- gaseous TiCl4(OMe2)⁻, doublet, anion of: tetrachloro(dimethyl ether)titanium: ωB97X-D3(BJ) zero-point energy E_ZP 2.383 eV
- gaseous HfHF2⁺, singlet, cation of: difluorohydridohafnium: ωB97X-D3(BJ) zero-point energy E_ZP 0.279 eV
- gaseous BiPh2⁻, singlet, anion of: diphenylbismuth: ωB97X-D3(BJ) zero-point energy E_ZP 4.897 eV
- gaseous CClBrI2⁺, doublet, rearranged, cation of: bromochlorodiiodomethane: ωB97X-D3(BJ) zero-point energy E_ZP 0.205 eV, ω_min (harmonic) 111 1/cm, highest harmonic vibrational frequency 860 1/cm
- gaseous Rh(C5Me5), name: (pentamethylcyclopentadienyl)rhodium: ωB97X-D3(BJ) zero-point energy E_ZP 6.051 eV
- gaseous FeBr(CO)2, name: bromodicarbonyliron: ωB97X-D3(BJ) (remark: a ground state's spin is unsure) zero-point energy E_ZP 0.422 eV, ω_min (harmonic) 40 1/cm, highest harmonic vibrational frequency 2218 1/cm
- gaseous VO(NH2)3⁺, doublet, cation of: triamidooxovanadium: ωB97X-D3(BJ) zero-point energy E_ZP 2.178 eV
- gaseous SnH3(SiMe3)⁻, doublet, anion of: trihydrido(trimethylsilyl)tin: ωB97X-D3(BJ) (remark: the ion is at best metastable) zero-point energy E_ZP 3.469 eV
- gaseous SiCl(NMe2)⁺, doublet, cation of: chloro(dimethylamido)silicon: ωB97X-D3(BJ) zero-point energy E_ZP 2.336 eV
- gaseous Sc(NH2)3, name: triamidoscandium: ωB97X-D3(BJ) zero-point energy E_ZP 1.982 eV
- gaseous Ir(EtCp)(CO), name: carbonyl(ethylcyclopentadienyl)iridium: ωB97X-D3(BJ) (remark: a ground state's spin is unsure) zero-point energy E_ZP 4.072 eV
- gaseous TaClBr3⁻, triplet, anion of: tribromochlorotantalum: ωB97X-D3(BJ) zero-point energy E_ZP 0.081 eV, ω_min (harmonic) 27 1/cm, highest harmonic vibrational frequency 344 1/cm
- gaseous Hf(CH2Ph)Cl3⁻, doublet, rearranged, anion of: (benzyl)trichlorohafnium: ωB97X-D3(BJ) zero-point energy E_ZP 3.231 eV
- gaseous GaMeCl2⁻, doublet, anion of: dichloro(methyl)gallium: ωB97X-D3(BJ) zero-point energy E_ZP 1.018 eV, ω_min (harmonic) 101 1/cm, highest harmonic vibrational frequency 3134 1/cm
- gaseous Rh(MeCp)(C2H4)2⁻, doublet, anion of: bis(ethylene)(methylcyclopentadienyl)rhodium: ωB97X-D3(BJ) (remark: the ion is at best metastable) zero-point energy E_ZP 5.880 eV
- gaseous InH2(NH3)⁻, singlet, in loosely held pieces, anion of: amminedihydridoindium: ωB97X-D3(BJ) zero-point energy E_ZP 1.227 eV, ω_min (harmonic) 98 1/cm, highest harmonic vibrational frequency 3605 1/cm